Calculated properties

4H-SiC (P63mc), P on Si's site next to a vacancy of Si, 4H polytype, charge -2, spin 1/2, on the hexagonal site of Si and the quasi-cubic site of Si, about C1 symmetry, nucleus: C with 4 Si at 1.87 to 1.91 Å, 2.93 Å from the atom with the most spin by HSE06 -> ¹³C isotropic hyperfine parameter a_iso 17.1 MHz, dipolar ¹³C hyperfine coupling constant T (A∥ = a_iso + 2T) 3.34 MHz, atomic spin population (Voronoi partitioning) 0.031 electrons, spin-up minus spin-down s occupation in the atom's PAW sphere 0.003 electrons, p contribution to the site's PAW-sphere spin magnetisation 0.017 electrons